Computed values

At the r²SCAN+rVV10 level, the (4 0 1) surface of BaBi₂O₄ [C2/m] shows a surface energy per unit area of 0.32 J/m². According to r²SCAN's bands fitted to HSE06's (with spin-orbit coupling), ordered Mg₀.₂Zn₀.₈Te [I4̄] (temperature: 900, bands: hse06, carriers: electrons, doping: 19) has an energy gap E_g of the band structure used, at the HSE06+SOC level of 2.19 eV.